At the optB86b-vdW level, a Fe-for-Mn substitution (FeMn) in Ti-Mo-Mn compound TiMoMn4 in F-43m (1/16 substitution) shows a density of states within about 0.4 eV of the Fermi energy of 1.462 states/eV per atom.

According to PET-OMAD-S (machine-learned potential), a Ge-for-Sn substitution (GeSn) in hexagonal Ti3Sn (1/6 substitution) has a substitutional energy of -0.35 eV.

At the PBEsol level, inverse Heusler Fe2CoGe shows a bulk modulus K of 226 GPa.

At the PBEsol level, the La-Au-Zn-Ga compound LaAu2ZnGa2 in P-3m1 shows a theoretical E_g of 0.00 eV.